Simulation summary

Q: What does r2SCAN+rVV10 give for the band of the symmetric Si-Cl stretch of Cl bonded to Si (one mode per cell) at the reacting site after the step O-H* + Si2Cl6 → O-Si(SiCl3)Cl2* + HCl (SiCl3 = trichlorosilyl) on amorphous SiO2 surface model (OH coverage = 4.1 nm⁻²) (slab model with a cell area of 1.5 nm²) (remark: not checked against measurements; one small patch, and a learned potential made the glass; the product may have lower forms; less sure, as it couples to atoms that were held)?
A: The infrared intensity (per cell, field normal to the surface) is 25 km/mol.

Task: estimate the PBEsol ΔSCF on r2SCAN+rVV10 geometries result for a B atom (bonded to 3 F, and to O of the surface) of intact adsorbed BF3 on (2×2) phase of fcc-site O on Ir(111) at 1/4 ML coverage (θ = 0.98 nm⁻²) (remark: its lab check passed, but had no case like this; a bond of the surface opens).
Answer: core-level B 1s binding energy (from the Fermi level, calibrated to one measured line) 192.40 eV

Task: estimate the HSE06 hybrid DFT result for Co on Hf's site in monoclinic HfO2 (P21/c) (charge -1, spin 2, about C1 symmetry, nucleus: O with 3 Hf at 2.12 to 2.21 Å and 1 Co at 2.26 Å, 2.26 Å from the atom with the most spin).
Answer: isotropic ¹⁷O hyperfine coupling a -8.48 MHz, axial ¹⁷O hyperfine coupling b (A∥ = a + 2b) -2.77 MHz, quadrupole coupling eQVzz/h of ¹⁷O -1.12 MHz, field-gradient asymmetry η 0.43, net spin on the atom (in its Voronoi cell) 0.054 electrons and net s spin on the atom (in its PAW sphere) 0.004 electrons

Task: estimate the scalar-relativistic PBE0 result for an isolated system of one neutral strontium atom and one neutral tantalum atom (lowest-energy electronic solution found, head-on encounter, energy as E_CM) (remark: not checked against measurements).
Answer: distance of closest approach (at 300 eV) 0.937 Å, distance of closest approach (at 1000 eV) 0.692 Å and distance of closest approach (at 3000 eV) 0.511 Å

Q: What does B3LYP-D4/C-PCM with 12 explicit outer waters give for [TeO2F4]²⁻ in aqueous solution (octahedral structure, 2S + 1 = 1)?
A: The mean bond length from Te to F is 1.978 Å, the mean bond length from Te to oxo is 1.853 Å, the number of hydrogen bonds donated to the outer waters is 0.00 and the number of hydrogen bonds accepted from the outer waters is 6.

Task: estimate the PBEsol ΔSCF on r2SCAN geometries result for Ir on C's site in C (Fd-3m) (charge -1, atom: C with 3 C at 1.50 Å and 1 Ir at 1.84 Å, 1.8 Å from the defect) (remark: such values missed their lab check).
Answer: core-level C 1s binding-energy shift (relative to the perfect crystal) -3.23 eV

Task: estimate the r2SCAN meta-GGA result for an In atom (bonded to 6 O; 2.68 Å from the defect) at interstitial H (charge -1; as a hydroxyl; nearest metals Zn at 2.2 Å, Zn at 2.3 Å, Ga at 2.4 Å, In at 2.7 Å and In at 3.0 Å) in amorphous InGaZnO4 (remark: such values missed their lab check, which had only other elements; a learned potential made the glass; it may ionize in a larger cell; metals trap two of the electrons, and in HSE06 such forms are almost never as stable as charge +1; includes a lasting rearrangement of the glass).
Answer: quadrupole coupling C_Q of ¹¹⁵In -222 MHz and field-gradient asymmetry η 0.88

Task: estimate the transition-state theory on ωB97M(2)//PBE0-D3(BJ) result for the gas-phase reaction SiH2Me2 + NH3 → SiH2Me(NH2) + CH4 (remark: not checked against measurements; the barrier from the reactants' complex may be much higher).
Answer: log10 of the rate per molecule in s⁻¹ under 100 Pa of the co-reactant (200 °C) -20.6, log10 of the rate per molecule in s⁻¹ under 100 Pa of the co-reactant (300 °C) -16.4 and log10 of the rate per molecule in s⁻¹ under 100 Pa of the co-reactant (400 °C) -13.5

Q: What does PBE0-D3(BJ)/SMD//B3LYP-D4 with no outer waters give for the aqueous equilibrium [HfCl(H2O)7]³⁺ + Cl⁻ ⇌ [HfCl2(H2O)5]²⁺ + 2 H2O (remark: the same calculation in ωB97M-V/SMD missed its lab check; the method's mean absolute error on like measurements is 8.8 log units)?
A: The log10 of the binding constant at 25 °C is 10.2.

Task: estimate the rev-vdW-DF2 result for the reaction Rh(CH2CHCHCH2)Cp(g) + 18 N2O(g) → Rh(s) + 9 CO2(g) + 11/2 H2(g) + 18 N2(g) (remark: this method missed its lab check, putting depositions too far uphill).
Answer: electronic reaction energy -41.68 eV, reaction free energy with each gas at 1 bar (200 °C) -52.36 eV, reaction free energy with each gas at 1 bar (300 °C) -54.23 eV and reaction free energy with each gas at 1 bar (400 °C) -56.15 eV

Task: estimate the PBE0-D3(BJ)//ωB97X-D3(BJ) result for the gas-phase dissociative electron attachment e⁻ + SiCl2(NHMe2) → SiCl(NHMe2) + Cl⁻ (remark: not checked against measurements).
Answer: thermochemical threshold energy at 0 K 0.87 eV

Task: estimate the HSE06-D3(BJ)//r2SCAN+rVV10 result for the reaction C2H4(g) → C2H4* (addition to dangling bonds; one C atom bonds to each site) at the two atoms of one dimer (bare Ge and bare Ge) on otherwise H-terminated Si(001)-(2×1) (2.36 nm² simulation cell) (remark: not checked against measurements).
Answer: adsorption energy before reaction (negative if bound) -0.73 eV and reaction energy (from the separated reactants to the product) -1.65 eV